Computed values

According to HSE06 hybrid DFT, a (130) slab of barium strontium oxide (BaSr₃O₄) in Cmmm (outermost layer half a layer of BaSr, subsurface O, from the bulk band edges) has a valence band maximum below the vacuum level of 3.42 eV.